formula	functional	shortest bond from adsorbate Ir to surface Ir [Å]	Ir-P bond length within the adsorbate [Å]	longest F-P bond length within the adsorbate [Å]
Ir(PF₃)₂ on the (111) surface of iridium	rev-vdW-DF2	2.61	2.18	1.58